At the DFT-PBEsol level, the BaAg₂Ge₂ (100) surface (space group No. 139) (9.1-Å-thick slab) shows an electronic density of states near the Fermi level (within about 0.2 eV) of 0.432 states/eV per atom.
According to DFT-r2SCAN, the HfIrGe (101̄0) surface (space group No. 186) (11.0-Å-thick slab) (remark: doubtful: the cells may differ in a second way, such as a distortion that only some of them made, so their differences needn't come from the stated change) has an electronic density of states near the Fermi level (within about 0.2 eV) of 0.576 states/eV per atom.
At the DFT-HSE06 level, the Y₆AlSb₂ (101̄0) surface (space group No. 189) (21.2-Å-thick slab) shows an electronic density of states near the Fermi level (within about 0.2 eV) of 0.812 states/eV per atom.
According to HSEsol, MgMnP (space group No. 129) has an electronic density of states near the Fermi level (within about 0.2 eV) of 0.220 states/eV per atom, a near-E_F spin polarization of -35.86 % and a largest single-site spin moment (m_max) of 3.692 μ_B.
According to DFT-HSE06, the (10-10) surface of MgPd3Cu2 (space group P-3m1) (11.1 Å film) has an electronic density of states near the Fermi level (within about 0.2 eV) of 0.187 states/eV per atom.
According to DFT-PBEsol, the (101) surface of Fe2CoB2 (space group P4/mbm) (6.3 Å film) has an electronic density of states near the Fermi level (within about 0.2 eV) of 0.909 states/eV per atom, a near-E_F spin polarization of -37.36 % and a largest single-site spin moment (m_max) of 2.194 μ_B.
At the r²SCAN+SOC level, the MgPt₂Si₂ (010) surface (space group No. 12) (10.3-Å-thick slab) shows an electronic density of states near the Fermi level (within about 0.2 eV) of 0.382 states/eV per atom.
At the DFT-r2SCAN level, the (110) surface of Sr2Ir (space group Fm-3m) (7.6 Å film) shows an electronic density of states near the Fermi level (within about 0.2 eV) of 0.793 states/eV per atom.
At the DFT-HSE06 level, ScPd₄Ga₂Al (space group No. 166) shows an electronic density of states near the Fermi level (within about 0.2 eV) of 0.344 states/eV per atom.
At the DFT-HSE06 level, the CaAg₃Ga₃ (010) surface (space group No. 11) (4.4-Å-thick slab) shows an electronic density of states near the Fermi level (within about 0.2 eV) of 0.397 states/eV per atom.
According to r²SCAN+SOC, Ag₂In (space group No. 63) has an electronic density of states near the Fermi level (within about 0.2 eV) of 0.263 states/eV per atom.
At the HSEsol level, the RhNi₃Al₄ (110) surface (space group No. 123) (8.2-Å-thick slab) shows an electronic density of states near the Fermi level (within about 0.2 eV) of 0.339 states/eV per atom.